DFT results

DFT-r2SCAN run on La4Y5 (I4/mmm, #139) finished: bulk modulus B0 = 30 GPa
r2SCAN+rVV10 run on BaGa2As2 (P21/c, #14) finished: bulk modulus B0 = 45 GPa